Simulation summary

Task: estimate the hybrid DFT (HSE06) result for AgNa3Fr4S4 in C2/m, #12.
Answer: conduction-band effective mass 0.31 mₑ

Task: estimate the r2SCAN+rVV10 result for Mg6SeS5 in Pm, #6.
Answer: conduction-band effective mass 0.26 mₑ

Task: estimate the DFT (LDA) result for a sheet of HfSSe in C2/m, #12 (3 layers).
Answer: conduction-band effective mass 0.35 mₑ

Task: estimate the DFT (PBEsol) result for SnPb2Mg2Se2Te3 in Imm2.
Answer: conduction-band effective mass 0.26 mₑ